Relaxed structures from a DFT study of interstitial O at the 1/2⟨110⟩ edge dislocation in Ag (Fm-3m)

They can include metastable forms and reference structures, such as a clean host or a free molecule. Learned potentials proposed many of the starting structures, and made any amorphous part.

The defect in the dipole's cell (Ag744O), relaxed in PBEsol with the first 500 atoms held:
745
Lattice="44.7243 0 0 0.0742 28.0606 2.4825 0 0 9.93" pbc="T T T"
Ag 2.851 1.278 0.74
Ag 17.828 1.309 0.727
Ag 5.831 1.37 0.713
Ag 8.823 1.406 0.7
Ag 11.834 1.407 0.698
Ag 14.84 1.382 0.706
Ag 21.371 8.113 0.733
Ag 35.686 0.871 0.828
Ag 38.652 0.923 0.821
Ag 41.619 1.02 0.801
Ag 44.594 1.149 0.772
Ag 2.205 8.219 0.763
Ag 18.615 8.267 0.823
Ag 4.942 8.344 0.886
Ag 15.89 8.344 0.969
Ag 7.666 8.354 1.034
Ag 10.408 8.318 1.119
Ag 13.159 8.323 1.093
Ag 7.291 3.689 1.427
Ag 10.323 3.689 1.405
Ag 13.361 3.683 1.412
Ag 16.388 3.652 1.448
Ag 1.283 3.509 1.516
Ag 19.396 3.549 1.497
Ag 4.277 3.631 1.471
Ag 31.339 10.193 1.513
Ag 34.165 10.188 1.512
Ag 36.99 10.206 1.524
Ag 39.812 10.262 1.542
Ag 34.188 3.17 1.587
Ag 37.128 3.201 1.586
Ag 40.073 3.27 1.574
Ag 43.03 3.377 1.551
Ag 22.903 10.407 1.585
Ag 42.62 10.367 1.566
Ag 0.684 10.513 1.605
Ag 20.121 10.562 1.635
Ag 39.712 17.345 1.584
Ag 3.462 10.659 1.667
Ag 6.243 10.733 1.748
Ag 17.342 10.686 1.708
Ag 42.49 17.479 1.653
Ag 0.55 17.631 1.697
Ag 3.353 17.748 1.724
Ag 6.171 17.817 1.743
Ag 14.646 17.824 1.748
Ag 9.02 10.729 1.817
Ag 11.79 10.718 1.832
Ag 14.562 10.723 1.789
Ag 8.997 17.844 1.758
Ag 11.822 17.844 1.761
Ag 8.808 5.973 2.09
Ag 11.844 5.965 2.076
Ag 14.892 5.957 2.115
Ag 17.975 5.896 2.209
Ag 5.738 5.956 2.161
Ag 41.464 5.625 2.344
Ag 23.972 5.651 2.331
Ag 44.409 5.737 2.311
Ag 21.005 5.773 2.288
Ag 2.676 5.865 2.253
Ag 38.246 19.675 2.345
Ag 29.819 5.511 2.363
Ag 32.726 5.492 2.366
Ag 35.631 5.503 2.367
Ag 38.542 5.545 2.361
Ag 26.904 5.562 2.354
Ag 35.565 12.558 2.35
Ag 38.371 12.588 2.378
Ag 41.173 12.672 2.41
Ag 43.964 12.809 2.443
Ag 7.437 27.154 2.445
Ag 10.408 27.176 2.444
Ag 13.383 27.163 2.445
Ag 2.026 12.96 2.481
Ag 18.78 12.996 2.5
Ag 4.818 13.067 2.527
Ag 40.976 19.775 2.482
Ag 40.269 26.726 2.541
Ag 43.249 26.849 2.509
Ag 1.503 26.981 2.479
Ag 4.472 27.089 2.455
Ag 16.354 27.112 2.452
Ag 7.614 13.105 2.576
Ag 10.404 13.104 2.605
Ag 13.193 13.098 2.594
Ag 15.985 13.076 2.55
Ag 43.745 19.926 2.555
Ag 1.839 20.052 2.575
Ag 4.688 20.14 2.578
Ag 7.549 20.188 2.581
Ag 10.413 20.203 2.584
Ag 13.275 20.193 2.583
Ag 37.287 26.649 2.564
Ag 1.36 1.215 3.238
Ag 4.34 1.331 3.207
Ag 7.325 1.394 3.187
Ag 10.328 1.41 3.181
Ag 13.339 1.399 3.183
Ag 16.335 1.353 3.197
Ag 31.307 7.837 3.17
Ag 34.17 7.833 3.171
Ag 25.595 7.933 3.179
Ag 28.447 7.867 3.174
Ag 37.033 7.854 3.174
Ag 39.893 7.911 3.177
Ag 22.768 8.042 3.195
Ag 42.737 8.008 3.181
Ag 0.821 8.142 3.21
Ag 36.953 14.933 3.188
Ag 39.749 14.986 3.238
Ag 37.169 0.891 3.308
Ag 40.134 0.966 3.295
Ag 43.105 1.082 3.269
Ag 19.987 8.192 3.252
Ag 3.578 8.291 3.299
Ag 42.539 15.107 3.282
Ag 0.601 15.26 3.319
Ag 17.251 8.322 3.375
Ag 6.304 8.363 3.445
Ag 3.395 15.386 3.351
Ag 6.198 15.457 3.383
Ag 9.004 15.478 3.409
Ag 11.808 15.476 3.415
Ag 14.612 15.46 3.395
Ag 0.195 22.325 3.434
Ag 3.134 22.431 3.405
Ag 6.052 22.502 3.391
Ag 8.961 22.537 3.387
Ag 11.866 22.54 3.388
Ag 14.774 22.515 3.392
Ag 14.527 8.338 3.522
Ag 41.941 22.197 3.485
Ag 9.034 8.334 3.572
Ag 11.785 8.315 3.603
Ag 38.895 22.092 3.571
Ag 5.781 3.67 3.93
Ag 8.806 3.692 3.894
Ag 11.843 3.686 3.887
Ag 14.876 3.675 3.91
Ag 41.549 3.32 4.047
Ag 44.516 3.442 4.017
Ag 20.892 3.481 4.002
Ag 2.778 3.575 3.977
Ag 17.894 3.609 3.955
Ag 29.928 10.204 4.002
Ag 32.752 10.188 3.993
Ag 35.578 10.193 3.999
Ag 38.402 10.228 4.015
Ag 41.218 10.309 4.035
Ag 38.321 17.31 4.025
Ag 32.718 3.168 4.068
Ag 35.658 3.181 4.069
Ag 38.599 3.23 4.064
Ag 44.016 10.436 4.065
Ag 21.511 10.482 4.09
Ag 2.073 10.59 4.115
Ag 41.101 17.405 4.104
Ag 18.733 10.634 4.151
Ag 4.852 10.708 4.189
Ag 15.952 10.715 4.233
Ag 43.88 17.557 4.16
Ag 1.949 17.695 4.195
Ag 4.76 17.789 4.216
Ag 7.584 17.835 4.234
Ag 10.41 17.846 4.244
Ag 13.234 17.837 4.239
Ag 43.327 24.556 4.23
Ag 1.575 24.684 4.197
Ag 4.529 24.784 4.176
Ag 7.472 24.844 4.168
Ag 10.412 24.866 4.168
Ag 13.353 24.854 4.169
Ag 7.633 10.738 4.27
Ag 10.406 10.721 4.314
Ag 13.175 10.72 4.3
Ag 40.337 24.427 4.273
Ag 16.433 5.937 4.64
Ag 7.278 5.972 4.6
Ag 10.327 5.968 4.559
Ag 13.363 5.963 4.571
Ag 19.499 5.839 4.736
Ag 4.199 5.92 4.693
Ag 28.363 5.532 4.842
Ag 31.273 5.498 4.847
Ag 34.178 5.494 4.849
Ag 37.086 5.52 4.848
Ag 25.441 5.602 4.827
Ag 40.001 5.581 4.837
Ag 22.495 5.708 4.795
Ag 42.932 5.678 4.812
Ag 1.173 5.801 4.769
Ag 36.968 12.568 4.845
Ag 39.773 12.623 4.877
Ag 42.57 12.736 4.909
Ag 0.633 12.886 4.944
Ag 39.609 19.711 4.902
Ag 2.988 27.04 4.948
Ag 5.954 27.127 4.931
Ag 14.869 27.143 4.93
Ag 8.922 27.17 4.926
Ag 11.896 27.174 4.927
Ag 3.421 13.022 4.986
Ag 17.383 13.045 5.007
Ag 6.216 13.094 5.035
Ag 42.354 19.851 5.01
Ag 38.779 26.68 5.037
Ag 41.759 26.784 5.008
Ag 44.739 26.916 4.976
Ag 9.01 13.107 5.078
Ag 11.798 13.101 5.087
Ag 14.588 13.092 5.058
Ag 0.425 19.994 5.052
Ag 3.261 20.101 5.06
Ag 6.118 20.168 5.062
Ag 8.981 20.199 5.065
Ag 11.844 20.201 5.067
Ag 14.705 20.178 5.064
Ag 44.594 1.149 5.736
Ag 2.851 1.278 5.705
Ag 17.828 1.309 5.692
Ag 5.831 1.37 5.678
Ag 8.823 1.406 5.665
Ag 11.834 1.407 5.663
Ag 14.84 1.382 5.671
Ag 29.877 7.848 5.654
Ag 32.739 7.832 5.652
Ag 35.602 7.84 5.655
Ag 27.019 7.895 5.659
Ag 38.464 7.878 5.658
Ag 24.177 7.982 5.667
Ag 41.318 7.954 5.66
Ag 21.371 8.113 5.698
Ag 44.147 8.07 5.673
Ag 2.206 8.219 5.728
Ag 38.352 14.95 5.695
Ag 41.145 15.039 5.744
Ag 35.686 0.87 5.793
Ag 38.651 0.923 5.786
Ag 41.619 1.02 5.766
Ag 18.615 8.267 5.788
Ag 43.932 15.184 5.784
Ag 1.997 15.329 5.818
Ag 4.796 15.429 5.849
Ag 4.942 8.344 5.851
Ag 15.89 8.344 5.934
Ag 16.013 15.44 5.86
Ag 7.601 15.472 5.88
Ag 10.407 15.479 5.898
Ag 13.21 15.471 5.89
Ag 43.437 22.262 5.939
Ag 1.668 22.382 5.9
Ag 4.594 22.471 5.879
Ag 7.507 22.523 5.871
Ag 10.414 22.542 5.87
Ag 13.32 22.531 5.872
Ag 7.666 8.354 5.999
Ag 40.428 22.137 6.005
Ag 10.408 8.318 6.084
Ag 13.159 8.323 6.058
Ag 4.277 3.631 6.436
Ag 7.291 3.689 6.392
Ag 10.324 3.689 6.37
Ag 13.361 3.683 6.378
Ag 16.388 3.652 6.413
Ag 40.073 3.27 6.54
Ag 43.03 3.377 6.516
Ag 1.283 3.509 6.481
Ag 19.396 3.549 6.462
Ag 31.34 10.193 6.478
Ag 34.165 10.188 6.477
Ag 36.99 10.206 6.489
Ag 39.812 10.262 6.507
Ag 42.62 10.367 6.531
Ag 39.712 17.345 6.549
Ag 34.188 3.17 6.552
Ag 37.128 3.201 6.55
Ag 22.903 10.407 6.55
Ag 0.684 10.512 6.57
Ag 20.121 10.562 6.6
Ag 3.462 10.659 6.632
Ag 42.49 17.479 6.618
Ag 8.942 24.859 6.65
Ag 6.243 10.733 6.713
Ag 17.343 10.687 6.673
Ag 0.55 17.631 6.662
Ag 3.353 17.748 6.689
Ag 6.171 17.817 6.708
Ag 8.997 17.844 6.723
Ag 11.822 17.844 6.725
Ag 14.646 17.824 6.713
Ag 41.834 24.489 6.733
Ag 0.092 24.622 6.695
Ag 3.054 24.738 6.667
Ag 6.001 24.819 6.653
Ag 14.825 24.834 6.654
Ag 11.883 24.864 6.651
Ag 9.02 10.73 6.781
Ag 11.79 10.718 6.797
Ag 14.563 10.723 6.754
Ag 38.835 24.379 6.779
Ag 11.843 5.965 7.041
Ag 5.738 5.956 7.126
Ag 8.807 5.973 7.055
Ag 14.893 5.957 7.08
Ag 2.676 5.865 7.218
Ag 17.974 5.896 7.174
Ag 29.819 5.511 7.328
Ag 32.726 5.492 7.331
Ag 35.631 5.503 7.332
Ag 38.542 5.546 7.326
Ag 26.904 5.562 7.319
Ag 41.464 5.625 7.309
Ag 23.972 5.651 7.296
Ag 44.409 5.737 7.276
Ag 21.005 5.773 7.252
Ag 35.565 12.558 7.314
Ag 38.371 12.589 7.343
Ag 38.246 19.675 7.31
Ag 41.173 12.673 7.375
Ag 43.964 12.809 7.408
Ag 2.026 12.96 7.446
Ag 40.976 19.775 7.447
Ag 1.503 26.981 7.444
Ag 4.472 27.089 7.42
Ag 16.354 27.112 7.416
Ag 7.437 27.154 7.41
Ag 10.408 27.176 7.409
Ag 13.383 27.163 7.411
Ag 18.78 12.996 7.465
Ag 4.818 13.067 7.492
Ag 7.614 13.105 7.541
Ag 15.985 13.076 7.515
Ag 43.745 19.926 7.52
Ag 1.839 20.052 7.54
Ag 4.688 20.14 7.543
Ag 7.549 20.188 7.546
Ag 10.413 20.203 7.549
Ag 13.275 20.193 7.548
Ag 37.287 26.649 7.529
Ag 40.269 26.726 7.506
Ag 43.249 26.849 7.474
Ag 10.404 13.104 7.57
Ag 13.192 13.098 7.559
Ag 10.327 1.41 8.146
Ag 13.339 1.398 8.148
Ag 31.307 7.837 8.135
Ag 34.17 7.833 8.136
Ag 25.595 7.933 8.144
Ag 28.447 7.867 8.139
Ag 37.033 7.854 8.139
Ag 39.893 7.911 8.141
Ag 42.737 8.008 8.146
Ag 43.105 1.082 8.234
Ag 1.36 1.215 8.203
Ag 4.34 1.331 8.172
Ag 7.325 1.394 8.152
Ag 16.335 1.353 8.162
Ag 22.768 8.043 8.16
Ag 0.821 8.142 8.175
Ag 19.987 8.192 8.217
Ag 36.954 14.932 8.153
Ag 39.749 14.986 8.203
Ag 42.539 15.107 8.247
Ag 37.169 0.891 8.273
Ag 40.134 0.966 8.26
Ag 3.578 8.291 8.264
Ag 17.251 8.322 8.34
Ag 0.601 15.26 8.284
Ag 3.395 15.386 8.316
Ag 6.198 15.457 8.348
Ag 6.304 8.363 8.41
Ag 9.004 15.478 8.374
Ag 11.808 15.476 8.38
Ag 14.612 15.46 8.36
Ag 41.941 22.198 8.45
Ag 0.196 22.325 8.399
Ag 3.134 22.43 8.37
Ag 6.052 22.502 8.356
Ag 8.961 22.537 8.352
Ag 11.866 22.54 8.353
Ag 14.774 22.515 8.357
Ag 9.034 8.333 8.537
Ag 14.527 8.338 8.487
Ag 38.895 22.092 8.536
Ag 11.785 8.315 8.568
Ag 2.778 3.575 8.942
Ag 17.894 3.609 8.92
Ag 5.782 3.67 8.895
Ag 8.805 3.692 8.86
Ag 11.843 3.686 8.852
Ag 14.877 3.675 8.874
Ag 32.718 3.168 9.033
Ag 35.658 3.181 9.034
Ag 38.599 3.23 9.029
Ag 41.55 3.319 9.012
Ag 44.516 3.442 8.982
Ag 20.893 3.481 8.967
Ag 29.928 10.204 8.967
Ag 32.752 10.188 8.958
Ag 35.578 10.193 8.964
Ag 38.402 10.228 8.98
Ag 41.218 10.309 9
Ag 44.016 10.436 9.03
Ag 38.321 17.309 8.989
Ag 21.51 10.483 9.055
Ag 2.073 10.59 9.08
Ag 18.732 10.634 9.116
Ag 41.101 17.405 9.068
Ag 43.88 17.557 9.124
Ag 4.529 24.783 9.141
Ag 7.472 24.844 9.133
Ag 10.413 24.866 9.133
Ag 13.353 24.854 9.134
Ag 4.852 10.708 9.154
Ag 7.633 10.737 9.235
Ag 15.952 10.715 9.198
Ag 1.949 17.695 9.159
Ag 4.761 17.789 9.18
Ag 7.584 17.835 9.198
Ag 10.41 17.847 9.208
Ag 13.234 17.837 9.203
Ag 40.337 24.427 9.238
Ag 43.327 24.556 9.195
Ag 1.575 24.684 9.162
Ag 10.405 10.721 9.279
Ag 13.175 10.721 9.265
Ag 10.328 5.968 9.524
Ag 13.363 5.963 9.535
Ag 16.434 5.937 9.606
Ag 7.278 5.973 9.566
Ag 1.173 5.801 9.734
Ag 19.5 5.839 9.701
Ag 4.199 5.92 9.658
Ag 28.363 5.532 9.807
Ag 31.273 5.498 9.812
Ag 34.178 5.494 9.814
Ag 37.086 5.52 9.813
Ag 25.441 5.602 9.792
Ag 40.001 5.581 9.802
Ag 22.495 5.708 9.76
Ag 42.932 5.678 9.777
Ag 36.968 12.568 9.81
Ag 39.773 12.623 9.842
Ag 42.57 12.736 9.874
Ag 0.633 12.886 9.909
Ag 39.609 19.711 9.866
Ag 44.739 26.916 9.94
Ag 2.988 27.04 9.912
Ag 5.954 27.127 9.895
Ag 14.869 27.143 9.894
Ag 8.921 27.17 9.89
Ag 11.896 27.174 9.892
Ag 3.421 13.022 9.951
Ag 17.383 13.045 9.972
Ag 6.216 13.094 10
Ag 9.01 13.106 10.043
Ag 14.588 13.092 10.023
Ag 42.354 19.851 9.974
Ag 0.425 19.994 10.016
Ag 3.261 20.101 10.024
Ag 6.118 20.168 10.026
Ag 8.981 20.199 10.029
Ag 11.844 20.201 10.031
Ag 14.705 20.178 10.028
Ag 38.779 26.68 10.001
Ag 41.759 26.784 9.972
Ag 11.798 13.101 10.052
Ag 29.877 7.848 10.619
Ag 32.739 7.832 10.617
Ag 35.602 7.84 10.62
Ag 27.019 7.895 10.624
Ag 38.464 7.878 10.623
Ag 24.177 7.982 10.632
Ag 41.318 7.954 10.625
Ag 44.147 8.07 10.638
Ag 38.352 14.95 10.66
Ag 41.145 15.039 10.708
Ag 43.932 15.184 10.748
Ag 1.997 15.329 10.782
Ag 4.796 15.429 10.813
Ag 16.014 15.439 10.824
Ag 7.601 15.472 10.844
Ag 4.595 22.471 10.843
Ag 7.507 22.523 10.835
Ag 10.414 22.542 10.834
Ag 13.32 22.531 10.836
Ag 10.406 15.479 10.862
Ag 13.21 15.471 10.854
Ag 43.437 22.262 10.903
Ag 1.668 22.382 10.864
Ag 40.428 22.137 10.969
Ag 3.054 24.739 11.631
Ag 6.002 24.819 11.617
Ag 14.825 24.834 11.618
Ag 8.943 24.859 11.614
Ag 11.883 24.864 11.615
Ag 38.835 24.379 11.743
Ag 41.834 24.489 11.697
Ag 0.092 24.622 11.659
Ag 26.77 0.938 0.807
Ag 29.734 0.881 0.821
Ag 32.726 0.879 0.832
Ag 23.803 1.051 0.782
Ag 20.812 1.192 0.757
Ag 22.389 3.413 1.536
Ag 28.518 10.219 1.529
Ag 28.302 3.213 1.58
Ag 31.243 3.177 1.584
Ag 25.356 3.294 1.563
Ag 25.703 10.283 1.554
Ag 25.823 17.321 1.597
Ag 23.047 17.51 1.635
Ag 20.261 17.664 1.683
Ag 17.459 17.767 1.719
Ag 30.028 19.718 2.212
Ag 32.778 19.71 2.168
Ag 35.523 19.678 2.222
Ag 32.761 12.556 2.338
Ag 27.283 19.673 2.338
Ag 27.156 12.602 2.388
Ag 29.958 12.569 2.352
Ag 24.356 12.695 2.424
Ag 21.567 12.852 2.454
Ag 24.544 19.79 2.468
Ag 21.778 19.964 2.53
Ag 25.299 26.748 2.507
Ag 28.28 26.658 2.543
Ag 22.296 26.898 2.495
Ag 19.319 27.024 2.468
Ag 18.967 20.08 2.56
Ag 16.128 20.154 2.574
Ag 34.313 26.641 2.581
Ag 31.33 26.675 2.591
Ag 19.319 1.256 3.224
Ag 28.581 14.949 3.19
Ag 31.372 14.935 3.152
Ag 34.161 14.924 3.153
Ag 25.787 14.997 3.248
Ag 28.254 0.9 3.299
Ag 31.224 0.865 3.304
Ag 34.21 0.87 3.317
Ag 25.288 0.992 3.278
Ag 22.31 1.119 3.25
Ag 22.997 15.142 3.28
Ag 20.209 15.296 3.316
Ag 17.413 15.405 3.356
Ag 20.599 22.364 3.415
Ag 17.679 22.457 3.397
Ag 23.559 22.233 3.468
Ag 26.686 22.114 3.576
Ag 32.849 22.067 3.707
Ag 35.847 22.054 3.658
Ag 29.897 22.081 3.773
Ag 30 17.317 3.947
Ag 32.772 17.31 3.924
Ag 23.874 3.35 4.033
Ag 27.109 10.246 4.024
Ag 27.219 17.332 4.024
Ag 35.542 17.292 3.954
Ag 26.832 3.247 4.056
Ag 29.775 3.188 4.065
Ag 24.3 10.337 4.052
Ag 24.434 17.429 4.1
Ag 21.654 17.592 4.142
Ag 18.861 17.72 4.183
Ag 16.052 17.799 4.216
Ag 25.217 24.454 4.216
Ag 22.204 24.602 4.214
Ag 19.239 24.723 4.189
Ag 16.293 24.807 4.175
Ag 28.265 24.352 4.278
Ag 37.339 24.354 4.324
Ag 31.342 24.379 4.386
Ag 34.338 24.352 4.363
Ag 28.652 19.701 4.729
Ag 31.404 19.712 4.664
Ag 34.155 19.695 4.666
Ag 31.36 12.56 4.823
Ag 34.163 12.552 4.823
Ag 36.888 19.665 4.762
Ag 25.755 12.645 4.889
Ag 28.556 12.584 4.85
Ag 22.96 12.774 4.919
Ag 25.923 19.736 4.88
Ag 17.836 27.073 4.942
Ag 20.172 12.926 4.956
Ag 23.169 19.882 4.982
Ag 20.378 20.024 5.029
Ag 17.55 20.121 5.049
Ag 29.78 26.635 5.039
Ag 26.791 26.694 5.009
Ag 23.806 26.815 4.979
Ag 20.808 26.961 4.963
Ag 32.819 26.647 5.072
Ag 35.805 26.639 5.061
Ag 29.98 14.939 5.647
Ag 32.768 14.927 5.631
Ag 23.798 1.055 5.748
Ag 20.815 1.189 5.719
Ag 35.557 14.923 5.65
Ag 27.184 14.972 5.698
Ag 24.388 15.066 5.747
Ag 26.773 0.935 5.774
Ag 29.738 0.874 5.784
Ag 32.712 0.859 5.79
Ag 21.599 15.218 5.777
Ag 18.811 15.357 5.817
Ag 25.057 22.173 5.922
Ag 22.07 22.299 5.905
Ag 19.137 22.412 5.886
Ag 16.225 22.49 5.875
Ag 28.251 22.082 6.103
Ag 37.368 22.063 6.1
Ag 31.336 22.07 6.207
Ag 34.333 22.056 6.169
Ag 31.386 17.315 6.411
Ag 34.156 17.3 6.416
Ag 28.304 3.213 6.543
Ag 31.246 3.174 6.548
Ag 25.356 3.294 6.528
Ag 22.387 3.414 6.501
Ag 28.519 10.219 6.493
Ag 25.703 10.283 6.518
Ag 28.613 17.311 6.459
Ag 36.931 17.291 6.468
Ag 25.822 17.366 6.545
Ag 23.038 17.507 6.599
Ag 20.257 17.662 6.647
Ag 17.458 17.766 6.682
Ag 26.722 24.414 6.717
Ag 23.709 24.529 6.696
Ag 20.721 24.663 6.68
Ag 17.767 24.768 6.662
Ag 29.765 24.345 6.814
Ag 35.835 24.342 6.829
Ag 32.826 24.354 6.855
Ag 32.774 19.705 7.135
Ag 30.012 19.712 7.162
Ag 35.521 19.678 7.187
Ag 27.157 12.601 7.348
Ag 29.962 12.566 7.315
Ag 32.762 12.557 7.304
Ag 27.287 19.676 7.288
Ag 24.354 12.693 7.384
Ag 21.563 12.847 7.418
Ag 24.543 19.808 7.404
Ag 19.323 27.019 7.433
Ag 21.776 19.958 7.493
Ag 18.964 20.078 7.521
Ag 16.127 20.153 7.538
Ag 31.286 26.627 7.529
Ag 34.305 26.632 7.549
Ag 28.282 26.651 7.514
Ag 25.291 26.756 7.479
Ag 22.306 26.889 7.45
Ag 28.589 14.935 8.15
Ag 31.373 14.941 8.118
Ag 34.161 14.925 8.12
Ag 25.291 0.989 8.24
Ag 22.305 1.125 8.219
Ag 19.321 1.255 8.187
Ag 25.786 14.983 8.201
Ag 22.988 15.123 8.24
Ag 28.252 0.899 8.259
Ag 31.226 0.869 8.269
Ag 34.2 0.863 8.272
Ag 20.205 15.293 8.281
Ag 17.412 15.405 8.322
Ag 26.522 22.161 8.308
Ag 23.536 22.235 8.385
Ag 20.597 22.36 8.376
Ag 17.678 22.456 8.362
Ag 29.8 22.067 8.636
Ag 35.846 22.054 8.621
Ag 32.834 22.063 8.66
Ag 29.998 17.322 8.913
Ag 32.768 17.315 8.891
Ag 35.542 17.293 8.919
Ag 26.832 3.247 9.021
Ag 29.773 3.188 9.029
Ag 23.877 3.348 8.998
Ag 27.109 10.244 8.987
Ag 24.3 10.334 9.015
Ag 27.229 17.279 8.975
Ag 24.41 17.373 9.044
Ag 21.644 17.588 9.108
Ag 18.857 17.72 9.149
Ag 16.294 24.807 9.139
Ag 16.051 17.799 9.181
Ag 25.19 24.469 9.207
Ag 22.206 24.6 9.169
Ag 19.243 24.72 9.153
Ag 28.244 24.331 9.271
Ag 31.292 24.346 9.313
Ag 34.327 24.345 9.324
Ag 37.338 24.353 9.287
Ag 31.382 19.728 9.618
Ag 34.144 19.697 9.631
Ag 28.644 19.68 9.709
Ag 36.883 19.665 9.725
Ag 28.558 12.578 9.815
Ag 31.361 12.562 9.789
Ag 34.163 12.554 9.789
Ag 25.839 19.522 9.816
Ag 25.755 12.635 9.852
Ag 22.959 12.765 9.884
Ag 20.174 12.929 9.924
Ag 23.143 19.887 9.949
Ag 23.79 26.828 9.949
Ag 20.812 26.959 9.925
Ag 17.838 27.072 9.905
Ag 20.365 20.024 9.994
Ag 17.545 20.122 10.014
Ag 29.784 26.637 10.004
Ag 32.792 26.627 10.022
Ag 35.799 26.635 10.022
Ag 26.791 26.676 9.979
O 26.845 21.379 10.343
Ag 29.979 14.94 10.614
Ag 32.767 14.932 10.596
Ag 35.556 14.924 10.615
Ag 24.388 15.043 10.711
Ag 27.187 14.951 10.665
Ag 21.604 15.222 10.744
Ag 18.813 15.358 10.784
Ag 16.225 22.491 10.841
Ag 24.888 22.197 10.95
Ag 22.051 22.309 10.875
Ag 19.136 22.415 10.852
Ag 34.343 22.058 11.129
Ag 37.368 22.062 11.063
Ag 31.397 22.083 11.15
Ag 28.603 22.158 11.283
Ag 28.609 17.312 11.427
Ag 31.383 17.32 11.377
Ag 34.155 17.302 11.38
Ag 36.931 17.292 11.433
Ag 20.712 24.672 11.648
Ag 17.763 24.77 11.627
Ag 26.734 24.366 11.712
Ag 23.678 24.555 11.68
Ag 35.84 24.344 11.791
Ag 29.882 24.441 11.824
Ag 32.845 24.37 11.816
